DFT results

| Crystal | Symmetry | measured | Theory | Result |
|---|---|---|---|---|
| NbO2 | Cmmm | NbO2 (tetragonal, I41/a): density 5.9 g/cm³ (theoretical density), cohesive energy 6.9272 eV per atom (0 K) | r2SCAN+rVV10 | ρ 5.89 g/cm^3; cohesive energy 6.92 eV/atom; DOS at the Fermi level 0.436 per eV per atom |
| LiW3O8 | No. 2 | - | r2SCAN | ρ 8.59 g/cm^3; energy relative to competing phases 92 meV per atom; cohesive energy 6.21 eV/atom |
| TlCu3S2 | No. 12 | - | r2SCAN | ρ 7.07 g/cm^3; energy relative to competing phases 9 meV per atom; cohesive energy 3.57 eV/atom |
| Ga2BiSb2 | No. 160 | - | r2SCAN | ρ 6.35 g/cm^3; energy relative to competing phases 55 meV per atom; cohesive energy 2.74 eV/atom; DOS at the Fermi level 0.12 per eV per atom |
| Cu3Au-type Zr3In | - | - | r2SCAN+rVV10 | ρ 7.33 g/cm^3; energy relative to competing phases -44 meV per atom; cohesive energy 5.46 eV/atom; DOS at the Fermi level 0.69 per eV per atom |
| HfZrCu | No. 69 | - | r2SCAN | ρ 9.86 g/cm^3; energy relative to competing phases 36 meV per atom; cohesive energy 5.42 eV/atom; DOS at the Fermi level 0.95 per eV per atom |
| Ca3Sc2S5 | No. 166 | - | r2SCAN | ρ 3.00 g/cm^3; energy relative to competing phases 45 meV per atom; cohesive energy 5.18 eV/atom; DOS at the Fermi level 0.34 per eV per atom |
| Cu3In8GaSe14 | No. 1 | - | r2SCAN | ρ 5.29 g/cm^3; energy relative to competing phases 22 meV per atom; cohesive energy 3.27 eV/atom |